First-principles data

RbKSe5 [Cm], neutral Se vacancy (5-fold site), 28-atom cell, from the pure elements by LDA (remark: doubtful: it includes the strain energy of another functional's geometry) → ΔEf 0.93 eV
Cs2RhF4Cl2 [No. 139], neutral chlorine self-interstitial, 36-atom cell, from the pure elements by GGA-PBEsol (remark: doubtful) → ΔEf 0.70 eV
Hf2CoNi3Si4 [P-4m2], neutral Hf vacancy, 40-atom cell, from the pure elements by PET-OMat-S (machine-learned potential) → ΔEf 3.72 eV
InGaAl4Sb6 [No. 6], neutral gallium-site vacancy, 48-atom cell, from the pure elements by LDA (remark: doubtful: it includes the strain energy of another functional's geometry) → ΔEf 2.38 eV